Calculated properties

Formula, Case, Functional, Remark, Result
biaxially strained (−1.5%) clean Si(001)-(2×1), "reaction Sn (second layer) + Si (top layer) → Sn (top layer) + Si (second layer) (direct exchange between the top two layers; the two bonded atoms swap places directly, with no adatom or vacancy to help), 2.29 nm² cell", transition-state theory on r2SCAN+rVV10, not checked against measurements; a bare dimer is flat rather than buckled in some state; a spin crossing wasn't calculated; a structure isn't fully relaxed; its electronic state is in doubt, log10 k (k in s⁻¹) at 400 °C 6.5; log10 k (k in s⁻¹) at 600 °C 8.1; log10 k (k in s⁻¹) at 800 °C 9.1; log10 k (k in s⁻¹) at 1000 °C 9.7
otherwise H-covered 4H-SiC(11-20), "reaction CH3* → CH2* + H* (decomposition of an adsorbed fragment; the group's H moves to a surface C atom that is bonded to its site) at two bonded surface atoms (Si-CH3 and bare C), 1.07 nm² cell", transition-state theory on rev-vdW-DF2//r2SCAN+rVV10, r2SCAN+rVV10 missed its lab check on barriers, log10 k (k in s⁻¹) at 1100 °C 6.9; log10 k (k in s⁻¹) at 1350 °C 7.9; log10 k (k in s⁻¹) at 1600 °C 8.6
"a-SiO2, surface OH number density = 4.1 per nm²", "etch step (*O)2SiF2 + HF(g) + H2O(g) → (*O)SiF3 + *OH + H2O(g) (HF breaking the Si-O back bond, with H2O as the proton's relay), at a site where one Si atom starts bonded to F at 1.58, F at 1.58, O at 1.59, O at 1.61 Å, 1.45 nm² cell", transition-state theory on ωB97M-V//r2SCAN+rVV10, "r2SCAN+rVV10 missed its lab check on barriers; one patch of a glass that a learned potential made; one site of one small amorphous model; the products lie above the transition state; the reference surface relaxed to a lower form; the surface is metastable, as it has a lower form", "log10 of the rate coefficient in s⁻¹ for crossing the activation barrier from the adsorbed state, 25 °C -0.3; log10 of the rate coefficient in s⁻¹ for crossing the activation barrier from the adsorbed state, 250 °C 4.6; log10 of the rate coefficient in s⁻¹ for crossing the activation barrier from the adsorbed state, 600 °C 7.2"
Si(100) 2×1 with both atoms of every dimer bearing one Cl, "etch step Cl(g) → Cl (on the site's own Si), with the surface's Ge-Si (the named bond) parted (the first reaction of Cl• near the Si-Ge back bond of (*Ge)(*Si)SiCl2; once the site has reacted with 1 Cl2; Ge in place of one of the site's Si neighbours), 1.18 nm² cell", transition-state theory on rev-vdW-DF2//r2SCAN+rVV10, r2SCAN+rVV10 missed its lab check on barriers; another bond may react more easily; includes the strain of a crowded layer; semilocal DFT tends to lower or remove radicals' barriers; the path was followed in a higher electronic state; the saddle may be that of another motion, "log10 of the rate coefficient in s⁻¹ for crossing the activation barrier from the adsorbed state, 25 °C 11.4; log10 of the rate coefficient in s⁻¹ for crossing the activation barrier from the adsorbed state, 250 °C 11.7; log10 of the rate coefficient in s⁻¹ for crossing the activation barrier from the adsorbed state, 600 °C 11.9"
otherwise adsorbate-free Ge(001)-(2×1), "reaction SiH2* → SiH* + H* (decomposition of an adsorbed fragment; the group's H moves to a surface Ge atom that is two bonds from its site) bridging the two atoms of one dimer (Ge and Ge), 2.56 nm² cell", transition-state theory on r2SCAN+rVV10, this method missed its lab check on barriers, log10 k (k in s⁻¹) at 300 °C 1.7; log10 k (k in s⁻¹) at 400 °C 3.4; log10 k (k in s⁻¹) at 500 °C 4.7
otherwise H-saturated Si(001)(2×1), "reaction PH3(g) → PH2* + H* (dissociative adsorption; PH2 goes to the Si atom and H to the Ge atom) at the two atoms of one dimer (bare Si and bare Ge), 2.36 nm² cell", transition-state theory on rev-vdW-DF2//r2SCAN+rVV10, r2SCAN+rVV10 missed its lab check on barriers, "lg(k/s⁻¹), adsorbed state → TS, at 800 °C 9.4; lg(k/s⁻¹), adsorbed state → TS, at 1000 °C 9.9"
amorphous HfO2 at zero adsorbate coverage, "etch step Cl2(g) → Cl (on 1 Hf and 1 O) + Cl (on 1 Hf) (Cl2 breaking its Cl-Cl bond), 1.19 nm² cell", transition-state theory on r2SCAN+rVV10, not checked against measurements; one patch of a glass that a learned potential made, "log10 of the rate coefficient in s⁻¹ for crossing the activation barrier from the adsorbed state, 25 °C 11.2; log10 of the rate coefficient in s⁻¹ for crossing the activation barrier from the adsorbed state, 250 °C 11.6; log10 of the rate coefficient in s⁻¹ for crossing the activation barrier from the adsorbed state, 600 °C 11.8"
non-crystalline InGaZnO4 with 6.9 surface OH per nm², "reaction O-SnMe(NMe2)2* + H2O → O-SnMe(NMe2)(OH)* + HNMe2 (co-reactant's ligand exchange; following O-H* + SnMe(NMe2)3 → O-SnMe(NMe2)2* + HNMe2; the grafted Sn is bonded to two O of the surface), 1.16 nm² cell", transition-state theory on HSE06-D3(BJ)//r2SCAN+rVV10, r2SCAN+rVV10 missed its lab check on barriers; a higher saddle may lie on the way; one patch of a glass that a learned potential made, "lg(k/s⁻¹), adsorbed state → TS, at 400 °C 7.2"
fluorinated α-phase Al2O3(0001) with 10.2 F per square nanometre, "ligand transfer F* + AlCl(CH3)2 → Cl* + AlF(CH3)2, which hands Cl to a top Al atom (originally bonded to 2 O and 2 F), 1.37 nm² cell", transition-state theory on rev-vdW-DF2//r2SCAN+rVV10, r2SCAN+rVV10 missed its lab check on barriers; a higher saddle may lie on the way; a lower path may exist; the products lie above the transition state; the starting site has a lower form, "log10 of the rate coefficient in s⁻¹ for crossing the activation barrier from the adsorbed state, 150 °C 10.6; log10 of the rate coefficient in s⁻¹ for crossing the activation barrier from the adsorbed state, 250 °C 10.9; log10 of the rate coefficient in s⁻¹ for crossing the activation barrier from the adsorbed state, 350 °C 11.1"
"H-covered Si(001)-2×1, with one P atom just under the site", "reaction Ge2H6(g) + H* → GeH3* + GeH4(g) (exchange with a surface group; the two bonds swap partners) at a surface Si atom, 2.36 nm² cell", transition-state theory on r2SCAN+rVV10, not checked against measurements; a lower path may exist; its electronic state is in doubt, "lg(k/s⁻¹), adsorbed state → TS, at 800 °C 4.7"
H-covered GaN(0001)-2×2 with N adatoms, "reaction CH3(g) + H* → CH4(g) (abstraction by a radical) at a surface N adatom, 1.05 nm² cell", transition-state theory on r2SCAN+rVV10, this method missed its lab check on barriers; a higher saddle may lie on the way; an electron probably moves on adsorption; the barrier may be largely the molecule's release from another site; the surface has already gained unpaired spins, "lg(k/s⁻¹), adsorbed state → TS, at 700 °C 7.3; lg(k/s⁻¹), adsorbed state → TS, at 900 °C 8.4; lg(k/s⁻¹), adsorbed state → TS, at 1100 °C 9.2"
clean InP(110) surface, "reaction Te (adatom) + P (top layer) → Te (top layer) + P (adatom) (an adatom's exchange into the top layer), 1.47 nm² cell", transition-state theory on HSE06-D3(BJ)//r2SCAN+rVV10, not checked against measurements; a lower path may exist, log10 k (k in s⁻¹) at 400 °C 0.4; log10 k (k in s⁻¹) at 550 °C 2.7; log10 k (k in s⁻¹) at 700 °C 4.3
H-terminated Si0.25Ge0.75(001)-(2×1), "reaction H* + H* → H2(g) (recombinative desorption) at neighbouring atoms of two dimers in one row (Si-H and Si-H), 2.51 nm² cell", transition-state theory on r2SCAN+rVV10, this method missed its lab check on barriers; one random arrangement of the alloy, log10 k (k in s⁻¹) at 300 °C -6.5; log10 k (k in s⁻¹) at 400 °C -3.4; log10 k (k in s⁻¹) at 500 °C -1.2
a-Si3N4 surface model with 4.3 NH2 sites and 4.3 NH sites per nm², "etch step (*N)SiF3 + HF(g) + H2O(g) → *NH + H2O(g) + SiF4(g) (HF breaking the last Si-N back bond, with H2O as the proton's relay; once the site has reacted with 2 HF; the site also has a dative bond to *NH2), at the Si that starts bonded to F at 1.61, F at 1.61, F at 1.63, N at 1.72 and N at 2.15 Å, whose 1.72 Å bond breaks, 1.16 nm² cell", transition-state theory on rev-vdW-DF2//r2SCAN+rVV10, "r2SCAN+rVV10 missed its lab check on barriers; a higher saddle may lie on the way; its edge-sharing tetrahedra may be unusually reactive; one patch of a glass that a learned potential made; one site of one small amorphous model; the surface is metastable, as it has a lower form", log₁₀[k(25 °C)/s⁻¹] for reaction from the adsorbed complex -9.3; log₁₀[k(250 °C)/s⁻¹] for reaction from the adsorbed complex -0.4; log₁₀[k(600 °C)/s⁻¹] for reaction from the adsorbed complex 4.4
clean Si(001)-2×1 whose outermost atomic layer is Ge, "reaction Pb (adatom) + Ge (top layer) → Pb (top layer) + Ge (adatom) (an adatom's exchange into the top layer), 2.36 nm² cell", transition-state theory on RPBE//r2SCAN+rVV10, not checked against measurements; a spin crossing wasn't calculated; a structure isn't fully relaxed; its electronic state is in doubt, log10 k (k in s⁻¹) at 400 °C 3.7; log10 k (k in s⁻¹) at 600 °C 5.9; log10 k (k in s⁻¹) at 800 °C 7.2; log10 k (k in s⁻¹) at 1000 °C 8.2
fluorinated β-Ga2O3 (010) surface with an F coverage of 11.6 nm⁻², "ligand transfer F* + AlCl(CH3)2 → Cl* + AlF(CH3)2, which hands Cl to a top Ga atom (originally bonded to 3 F and 2 O), 1.37 nm² cell", transition-state theory on r2SCAN+rVV10, "this method missed its lab check on barriers; a higher saddle may lie on the way; a lower path may exist; the products lie above the transition state; the surface is metastable, as it has a lower form", "log10 of the rate coefficient in s⁻¹ for crossing the activation barrier from the adsorbed state, 150 °C 8.0; log10 of the rate coefficient in s⁻¹ for crossing the activation barrier from the adsorbed state, 250 °C 9.0; log10 of the rate coefficient in s⁻¹ for crossing the activation barrier from the adsorbed state, 350 °C 9.7"
"InP(100)-(2×2), ending in P dimers with one H each", "etch step *In + *PH + HF(g) + H2O(g) → *In-F + *PH-H + H2O(g) (HF splitting its H-F bond over In and PH, with H2O as the proton's relay), 1.39 nm² cell", transition-state theory on HSE06-D3(BJ)//r2SCAN+rVV10, not checked against measurements, "log10 of the rate coefficient in s⁻¹ for crossing the activation barrier from the adsorbed state, 25 °C -3.2; log10 of the rate coefficient in s⁻¹ for crossing the activation barrier from the adsorbed state, 250 °C 3.1; log10 of the rate coefficient in s⁻¹ for crossing the activation barrier from the adsorbed state, 600 °C 6.5"
H-covered Al0.25Ga0.75N(0001), "reaction H* + H* → H2(g) (recombinative desorption) at two neighbouring top atoms (Ga-H and Ga-H), H on three top atoms in four, 1.04 nm² cell", transition-state theory on HSE06-D3(BJ)//r2SCAN+rVV10, r2SCAN+rVV10 missed its lab check on barriers; one random arrangement of the alloy, log10 k (k in s⁻¹) at 700 °C 0.8; log10 k (k in s⁻¹) at 900 °C 3.2; log10 k (k in s⁻¹) at 1100 °C 4.9
"bare silicon (001) wafer surface, 2×1 reconstructed", "reaction Te (adatom) + Si (top layer) → Te (top layer) + Si (adatom) (an adatom's exchange into the top layer), 2.36 nm² cell", transition-state theory on r2SCAN+rVV10, not checked against measurements; a structure isn't fully relaxed, log10 k (k in s⁻¹) at 400 °C -1.5; log10 k (k in s⁻¹) at 600 °C 1.8; log10 k (k in s⁻¹) at 800 °C 3.9; log10 k (k in s⁻¹) at 1000 °C 5.4
otherwise uncovered (10-10) surface of AlN, "reaction NH2* → NH* + H* (decomposition of an adsorbed fragment; the group's H moves to a surface N atom that is three or more bonds from its site, and its N atom bonds to a surface Al atom that is two bonds from its site) at two bonded surface atoms (Al-NH2 and N-H), 1.23 nm² cell", transition-state theory on r2SCAN+rVV10, this method missed its lab check on barriers, common logarithm of the rate constant in s⁻¹ for going from an intermediate over the barrier at 1100 °C 7.8; common logarithm of the rate constant in s⁻¹ for going from an intermediate over the barrier at 1350 °C 8.6; common logarithm of the rate constant in s⁻¹ for going from an intermediate over the barrier at 1600 °C 9.2